Calculated properties

crystal & symmetry & method & remark & result & measured \\
\hline
tetragonal iron(II) aluminate (FeAl2O4) & I4_1/amd & r²SCAN+U+rVV10 & - & density 4.29 g/cm^3; decomposition energy ΔE_d (compound minus competing phases) -6 meV per atom & FeAl2O4 (spinel, Fd-3m): density = 4.28 g/cm³ (298 K, X-ray) \\
rhombohedral Pb3PoS2 & R-3m & r²SCAN+rVV10 & - & E_form -0.5 eV per atom & - \\
Nb2MnB2 & P4/mbm & GGA-PBEsol & - & compression modulus 279 GPa & - \\
orthorhombic ZnGa2SiN4 & Cmc2_1 & r²SCAN & - & density 5.55 g/cm^3; decomposition energy ΔE_d (compound minus competing phases) 31 meV per atom; cohesive energy of the solid 4.65 eV per atom & - \\
rhombohedral BFO & - & r²SCAN+U+rVV10 & - & density 8.42 g/cm^3; decomposition energy ΔE_d (compound minus competing phases) -6 meV per atom & density = 8.33 g/cm³ (rhombohedral R3c, powder, X-ray density, XRD Rietveld) \\
triclinic zirconium molybdenum oxide ZrMo2O7 & P-1 & r²SCAN+rVV10 & - & mean atomic volume 12 Å³ per atom & - \\
C15 CaNi2 & Fd-3m & r²SCAN & - & compression modulus 100 GPa & - \\
trigonal platinum vanadium telluride PtV2Te3 & P3m1 & r²SCAN+rVV10 & - & computed VBM–CBM gap 0.0 eV & - \\
cubic Ca3Sn intermetallic & Pm-3m & r²SCAN & - & net magnetization 0.0 Bohr magnetons per atom & - \\
Y7B & Pmmn & r²SCAN & - & mean atomic volume 30 Å³ per atom & - \\
tetragonal neodymium indium vanadium nitride NdInVN3 & P4/nmm & r²SCAN & 4f moments left out & net magnetization 0.0 Bohr magnetons per atom & - \\
monoclinic Cu2NbSbO6 & C2/m & SCAN & - & computed VBM–CBM gap 1.6 eV & - \\
monoclinic BiMnO2F & Cc & HSE & - & computed minimum vertical gap between the valence and conduction bands 3.10 eV & - \\
hexagonal MoMnIr6 intermetallic & P-6m2 & r²SCAN & - & net magnetization 0.0 Bohr magnetons per atom & - \\
Y2CoTi2N5 & Immm & r²SCAN & - & mean atomic volume 12 Å³ per atom & - \\
Ca3Sb & I4/mmm & r²SCAN & - & maximum on-site magnetic moment 0.13 μ_B; saturation magnetic polarisation J_s 0.00 T; absolute spin polarisation at the Fermi level 97 %; energy of the lowest non-ferromagnetic order relative to the ferromagnetic state 66 meV per magnetic atom & - \\